Calculated properties

Formula & Functional & C-H distance in the transition state (breaking bond) [Å] & Magnitude of the transition state's imaginary frequency (rigid slab) [cm-1] & Net Bader charge on the adsorbate in the transition state [e] & Zero-point correction to the forward barrier [eV] \\
\hline
CH$_3$N(CH)CH$_3$(a) → CH$_3$N(C)CH$_3$(a) + H(a) on the Ru(0001) facet & rev-vdW-DF2 & 1.45 & 688 & -0.33 & -0.12 \\